{"compound": "Ti₂NbHfSi₄", "space_group": "No. 25", "method": "GGA-PBE", "cell length a [Å]": 3.663, "unit cell dimension b [Å]": 7.593, "lattice constant c [Å]": 4.529, "mass density [g cm⁻³]": 6.319, "avg. NN distance rNN [Å]": 2.627, "shortest Ti nearest-neighbour distance [Å]": 2.617}
{"compound": "AgRu", "space_group": "No. 65", "method": "GGA-PBE", "DOS near EF (about ±0.2 eV) [states/eV per atom]": 1.209, "mean magnitude of the group velocity on the Fermi surface [10⁵ m/s]": 3.953, "spin polarization ratio near the Fermi energy [%]": 6.32, "maximum site-projected spin moment [μB]": 0.668}
{"compound": "HfTi3O8", "space_group": "C2/m", "method": "GGA-PBE", "calculated band-gap energy [eV]": 1.99}
{"compound": "WTeSe", "system": "two-dimensional crystal, under an in-plane biaxial strain of +0.75%", "method": "Stillinger-Weber (force field)", "lowest ω_opt(Γ) (< 0 if imaginary) [1/cm]": 96.07}